crystal  case  method  remark  0/-1 thermodynamic transition level with respect to the VBM of bixbyite In2O3 [eV]
near-interface hydrogen interstitial in a-Al2O3/bixbyite-In2O3(001)  2.3 Å into the bixbyite In2O3 from interface 1, bonded to 1 O at charge +1, bonded to 2 In at charge -1  r2SCAN meta-GGA  one site in one model; a metastable level in HSE06; its depth differs with its charge; the same calculation in HSE06 missed its lab check  0.87